Simulation summary

Formula; Symmetry; Functional; V/N [A^3/atom]
InV4Te8; #216; r2SCAN+rVV10; 27
LiNi2O4; #74; r2SCAN+U; 9